Calculated properties

Crystal; Space group; Functional; Formation enthalpy [eV per atom]
monoclinic As4Se5; P2_1/m; optPBE-vdW; -0.1
tetragonal La5As4Sb; I4/mmm; DFT-r2SCAN; -1.8